Computed values

When the reaction O-H* + Ta(NtBu)(NEt2)3 → O-Ta(NtBu)(NEt2)2* + HNEt2 (first ligand exchange) on a-HfO₂ surface, OH coverage 6.7 nm⁻² (periodic surface cell, 1.19 nm²) is calculated with r2SCAN+rVV10 (remark: one patch of a glass that a learned potential made), the ZPE contribution to the adsorption energy of the precursor state before reaction is 0.00 eV. We ran r2SCAN+rVV10 on the reaction NH3 → NH2* + H* (dissociative adsorption) on bare monoclinic WO₃(001) (periodic surface cell, 1.08 nm²) and found that its ZPE contribution to the adsorption energy of the precursor state before reaction is 0.15 eV and its zero-point vibrational energy (ZPVE) correction to the reaction energy of the product relative to the separated reactants is 0.06 eV. We ran r2SCAN+rVV10 on the etch step (*O)3Si(OH) + HF(g) → (*O)2SiF(OH) + *OH (HF breaking the Si-O back bond, with a neighbouring group of the surface as the proton's relay) on amorphous SiO₂ surface with 1.4 free OH/nm² (at the Si atom initially coordinated to four O atoms at 1.62, 1.64, 1.64 and 1.66 Å, breaking the 1.64 Å bond, 1.45 nm² supercell) (remark: one patch of a glass that a learned potential made; one site of one small amorphous model; the surface is metastable, as it has a lower form) and found that its zero-point contribution to the adsorption energy of the reactant is 0.1 eV. We ran r2SCAN+rVV10 on the reaction O-HfCl3* + H2O → O-HfCl2(OH)* + HCl (co-reactant's ligand exchange; following O-H* + HfCl4 → O-HfCl3* + HCl; the grafted Hf is bonded to one O and one OH of the surface) on amorphous InGaZnO4 with 6.9 OH per nm² (1.16 nm² cell) (remark: one patch of a glass that a learned potential made; other bonds change too; the reference surface relaxed to a lower form) and found that its ZPE contribution to the adsorption energy of the precursor state before reaction is 0.12 eV and its change in the reaction energy on including ZPE, for separated reactants going to separated products is -0.03 eV. When the ligand transfer F* + CCl4 → Cl* + CFCl3, which hands Cl to a top Al atom (originally bonded to 5 F) on α-AlF₃(011̄2) at its fivefold-coordinated site (1.92 nm^2 surface supercell) is calculated with r2SCAN+rVV10, the zero-point energy contribution to the adsorption energy prior to reaction is 0.02 eV. We ran r2SCAN+rVV10 on the ligand transfer O* + GeF4 → O-GeF3* + F*, which hands F to a top Mg atom (originally bonded to 5 O) on bare MgO(100) (1.41 nm² cell) and found that its zero-point energy contribution to the adsorption energy prior to reaction is 0.05 eV and its zero-point vibrational energy correction to the reaction energy, separated reactants to product is 0.02 eV. When the ligand transfer F* + CH3OH → OCH3* + HF, which hands OCH3 to a top Zr atom (originally bonded to 6 F) on (100)-oriented β-ZrF₄ surface (1.54 nm^2 surface supercell) is calculated with r2SCAN+rVV10, the zero-point energy contribution to the adsorption energy prior to reaction is 0.1 eV and the zero-point correction to ΔE_r, non-interacting reactants to non-interacting products is -0.05 eV. We ran r2SCAN+rVV10 on the ligand transfer O* + PCl3 → O-PCl2* + Cl*, which hands Cl to a top Al atom (originally bonded to 3 O) on bare amorphous Al2O3 (1.11 nm² cell) (remark: one patch of a glass that a learned potential made) and found that its zero-point energy contribution to the adsorption energy prior to reaction is 0.02 eV and its zero-point vibrational energy correction to the reaction energy, separated reactants to product is 0.03 eV. We ran r2SCAN+rVV10 on the etch step *InF + HF(g) → *InF-F + H (on 1 O) (HF splitting its H-F bond; once the site has reacted with 1 HF) on clean bixbyite-type In₂O₃(111) (supercell cross-section 1.78 nm²) and found that its zero-point contribution to the adsorption energy of the reactant is 0.05 eV and its change in zero-point energy from the separated reactants to the product is 0.11 eV. When the etch step (*Ge)2(*GeBr)GeBr + F2(g) → (*Ge)2GeBrF + *GeBrF (F2 breaking the Ge-Ge dimer bond) on Br-terminated Ge(100)-(2×1) (one Br per dimer atom) (supercell cross-section 1.28 nm²) is calculated with r2SCAN+rVV10, the zero-point contribution to the adsorption energy of the reactant is 0 eV and the change in zero-point energy from the separated reactants to the product is 0.05 eV. We ran r2SCAN+rVV10 on the etch step (*N)2(*NH)SiCl + HCl(g) → (*N)(*NH)SiCl2 + *NH (HCl breaking the Si-N back bond (to *N)) on β-phase Si₃N₄ (0001) surface functionalized with NH₂ at 6.0 groups/nm² and NH at 6.0 groups/nm² (supercell cross-section 1.50 nm²) (remark: a proton is already shared or passed in the adsorbed state) and found that its zero-point contribution to the adsorption energy of the reactant is 0.14 eV. We ran r2SCAN+rVV10 on the reaction CBr4(g) → CBr3* + Br* (dissociative adsorption; CBr3 goes to the Al atom and Br to the N atom) at two bonded surface atoms (bare Al and bare N) on bare AlN(101̄0) (slab area 1.23 nm² per cell) and found that its zero-point vibrational energy (ZPVE) correction to the adsorption energy prior to reaction is 0.01 eV.